- wurtzite GaN in which Be replaces 8.33% of the cations and O replaces 8.33% of the anions, zero pressure, one Ga44Be4N44O4 SQS: r²SCAN (remark: the same calculation in r2SCAN+rVV10 missed its lab check) optical permittivity perpendicular to c 5.16, optical permittivity along c 5.30
- wurtzite Al0.83Sc0.17N containing 2.08 at.% indium relative to total cations, zero pressure, one Al39Sc8InN48 SQS: HSE06 (remark: the same calculation in r2SCAN+rVV10 missed its lab check) optical permittivity perpendicular to c 4.49, optical permittivity along c 4.68
- Be-Zr co-doped wurtzite AlN with 8.33% Be and 8.33% Zr on the cation sites, zero pressure, one Al40Be4Zr4N48 SQS: PBEsol (remark: the same calculation in r2SCAN+rVV10 missed its lab check) optical permittivity perpendicular to c 5.03, optical permittivity along c 5.35
- wurtzite-structure Ga0.75Sc0.25N with 6.25% anion-site occupancy by oxygen and 2.08% charge-compensating metal-site vacancies, zero pressure, one Ga35Sc12N45O3 SQS: HSE06 (remark: the same calculation in r2SCAN+rVV10 missed its lab check) optical permittivity perpendicular to c 5.16, optical permittivity along c 5.27
- wurtzite Al0.67Sc0.33N containing 4.17 at.% gadolinium relative to total cations, zero pressure, one Al30Sc16Gd2N48 SQS: LDA (remark: the same calculation in r2SCAN+rVV10 missed its lab check) optical permittivity perpendicular to c 5.55, optical permittivity along c 5.81
- wurtzite GaN containing 33.3 at.% lanthanum relative to total cations, (0001) growth plane, +1% biaxial strain, disorder represented by a single quasi-random Ga32La16N48 supercell: r²SCAN+rVV10 (remark: this method missed its lab check) optical permittivity perpendicular to c 6.90, optical permittivity along c 6.82
- wurtzite ZnO containing 25 at.% magnesium relative to total cations, zero pressure, one Zn36Mg12O48 SQS: PBEsol (remark: the same calculation in r2SCAN+rVV10 missed its lab check) optical permittivity perpendicular to c 4.30, optical permittivity along c 4.40
- wurtzite AlN with In on 8.33% of the cation sites, (0001) film at +3% biaxial strain, one quasi-random Al44In4N48 cell: r²SCAN+rVV10 (remark: this method missed its lab check) optical permittivity perpendicular to c 4.49, optical permittivity along c 4.62
- Ca-Zr co-doped wurtzite GaN with 8.33% Ca and 8.33% Zr on the cation sites, (0001) growth plane, 0% biaxial strain, disorder represented by a single quasi-random Ga40Ca4Zr4N48 supercell: LDA (remark: the same calculation in r2SCAN+rVV10 missed its lab check) optical permittivity perpendicular to c 6.11, optical permittivity along c 6.30
- wurtzite GaN containing 33.3 at.% lutetium relative to total cations, (0001) growth plane, -3% biaxial strain, disorder represented by a single quasi-random Ga32Lu16N48 supercell: r²SCAN (remark: the same calculation in r2SCAN+rVV10 missed its lab check) optical permittivity perpendicular to c 5.73, optical permittivity along c 5.91
- wurtzite AlN, (0001) film at 0% biaxial strain: r²SCAN+rVV10 (remark: this method missed its lab check) optical permittivity perpendicular to c 4.19, optical permittivity along c 4.38
- wurtzite AlN in which Be replaces 2.08% of the cations and O replaces 2.08% of the anions, zero pressure, one Al47BeN47O SQS: HSE06 (remark: the same calculation in r2SCAN+rVV10 missed its lab check) optical permittivity perpendicular to c 4.10, optical permittivity along c 4.28
- Mg-Ti co-doped wurtzite GaN with 16.7% Mg and 16.7% Ti on the cation sites, zero pressure, one Ga32Mg8Ti8N48 SQS: HSE06 (remark: the same calculation in r2SCAN+rVV10 missed its lab check) optical permittivity perpendicular to c 5.39, optical permittivity along c 5.56
- wurtzite GaN containing 16.7 at.% antimony relative to total cations, zero pressure, one Ga40Sb8N48 SQS: LDA (remark: the same calculation in r2SCAN+rVV10 missed its lab check; the gap is narrow, which makes responses unsure) optical permittivity perpendicular to c 9.03, optical permittivity along c 10.49
- wurtzite Al0.75Sc0.25N containing 16.7 at.% lanthanum relative to total cations, (0001) growth plane, +1% biaxial strain, disorder represented by a single quasi-random Al28Sc12La8N48 supercell: r²SCAN (remark: the same calculation in r2SCAN+rVV10 missed its lab check) optical permittivity perpendicular to c 5.65, optical permittivity along c 5.76
- wurtzite-structure Al0.75Sc0.25N with 6.25% anion-site occupancy by oxygen and 2.08% charge-compensating metal-site vacancies, (0001) growth plane, -1% biaxial strain, disorder represented by a single quasi-random Al35Sc12N45O3 supercell: r²SCAN (remark: the same calculation in r2SCAN+rVV10 missed its lab check) optical permittivity perpendicular to c 4.63, optical permittivity along c 4.79
- wurtzite Al0.75Sc0.25N containing 2.08 at.% lanthanum relative to total cations, zero pressure, one Al35Sc12LaN48 SQS: PBEsol (remark: the same calculation in r2SCAN+rVV10 missed its lab check) optical permittivity perpendicular to c 5.36, optical permittivity along c 5.59
- wurtzite-structure AlN with 12.5% anion-site occupancy by oxygen and 4.17% charge-compensating metal-site vacancies, supercell of Al46N42O6, σij = 0 for all components: r²SCAN (remark: the same calculation in r2SCAN+rVV10 missed its lab check) optical permittivity perpendicular to c 3.96, optical permittivity along c 4.13
- wurtzite AlN with B on 8.33% of the cation sites and Lu on 8.33% of the cation sites, stress-free, one quasi-random Al40B4Lu4N48 cell: PBEsol (remark: the same calculation in r2SCAN+rVV10 missed its lab check) optical permittivity perpendicular to c 4.95, optical permittivity along c 5.11
- Ca-Hf co-doped wurtzite GaN with 16.7% Ca and 16.7% Hf on the cation sites, zero pressure, one Ga32Ca8Hf8N48 SQS: PBEsol (remark: the same calculation in r2SCAN+rVV10 missed its lab check) optical permittivity perpendicular to c 6.33, optical permittivity along c 6.49
- B-Y co-doped wurtzite AlN with 12.5% B and 12.5% Y on the cation sites, zero pressure, one Al36B6Y6N48 SQS: LDA (remark: the same calculation in r2SCAN+rVV10 missed its lab check) optical permittivity perpendicular to c 5.12, optical permittivity along c 5.21
- Zn-Hf co-doped wurtzite AlN with 16.7% Zn and 16.7% Hf on the cation sites, (0001) growth plane, 0% biaxial strain, disorder represented by a single quasi-random Al32Zn8Hf8N48 supercell: r²SCAN+rVV10 (remark: this method missed its lab check) optical permittivity perpendicular to c 5.06, optical permittivity along c 5.28
- wurtzite GaN containing 16.7 at.% scandium relative to total cations, (0001) growth plane, -1% biaxial strain, disorder represented by a single quasi-random Ga40Sc8N48 supercell: r²SCAN (remark: the same calculation in r2SCAN+rVV10 missed its lab check) optical permittivity perpendicular to c 5.52, optical permittivity along c 5.73
- wurtzite AlN containing 16.7 at.% ytterbium relative to total cations, zero pressure, one Al40Yb8N48 SQS: r²SCAN (remark: the same calculation in r2SCAN+rVV10 missed its lab check) optical permittivity perpendicular to c 4.61, optical permittivity along c 4.78
- wurtzite polymorph of AlN with As substituting for 8.33 of every 100 anions, supercell of Al48N44As4, σij = 0 for all components: LDA (remark: the same calculation in r2SCAN+rVV10 missed its lab check) optical permittivity perpendicular to c 5.03, optical permittivity along c 5.42
- wurtzite AlN with Si on 12.5% of the cation sites and compensating vacancies on 4.17% of the cation sites, stress-free, one quasi-random Al40Si6N48 cell: r²SCAN+rVV10 (remark: this method missed its lab check) optical permittivity perpendicular to c 4.20, optical permittivity along c 4.39
- wurtzite Al0.67Sc0.33N with Mg on 2.08% of the cation sites and Hf on 2.08% of the cation sites, stress-free, one quasi-random Al30Sc16HfMgN48 cell: r²SCAN+rVV10 (remark: this method missed its lab check) optical permittivity perpendicular to c 5.02, optical permittivity along c 5.28
- wz-ZnO with 2.08% of the O sites vacant and no compensating defects, supercell of Zn48O47, σij = 0 for all components: PBEsol (remark: the same calculation in r2SCAN+rVV10 missed its lab check) optical permittivity perpendicular to c 5.08, optical permittivity along c 5.18
- wurtzite GaN with Sc on 25% of the cation sites, stress-free, one quasi-random Ga36Sc12N48 cell: r²SCAN (remark: the same calculation in r2SCAN+rVV10 missed its lab check) optical permittivity perpendicular to c 5.66, optical permittivity along c 5.82
- Zn-Si co-doped wurtzite AlN with 16.7% Zn and 16.7% Si on the cation sites, (0001) growth plane, +1% biaxial strain, disorder represented by a single quasi-random Al32Zn8Si8N48 supercell: r²SCAN (remark: the same calculation in r2SCAN+rVV10 missed its lab check) optical permittivity perpendicular to c 4.48, optical permittivity along c 4.63
- wurtzite GaN containing 16.7 at.% lutetium relative to total cations, zero pressure, one Ga40Lu8N48 SQS: HSE06 (remark: the same calculation in r2SCAN+rVV10 missed its lab check) optical permittivity perpendicular to c 5.29, optical permittivity along c 5.42
- Mg-Ti co-doped wurtzite AlN with 8.33% Mg and 8.33% Ti on the cation sites, zero pressure, one Al40Mg4Ti4N48 SQS: r²SCAN (remark: the same calculation in r2SCAN+rVV10 missed its lab check) optical permittivity perpendicular to c 4.56, optical permittivity along c 4.88